DFT results

crystal & symmetry & case & theory & result \\
\hline
Co21Ge2B6 & Fm-3m & (100) surface, ending in 4 Co over 4 Co and Co5B4 & r²SCAN & work function 4.52 eV \\
LiZnPO4·H2O & Pna21 & (100) surface, terminated by H (out of H2O) over OH (out of H2O), O, Zn and PO, from the bulk band edges & r²SCAN & electron affinity 2.43 eV \\